Computed values

## Ca4Sr2TeSe4S (No. 5)
HSE06 results
remark: doubtful: it includes the strain energy of another functional's geometry
ΔE_mix vs. C2 Sr2Ca4TeSe5 and C2 Sr2Ca4TeS5: 1.977 meV/atom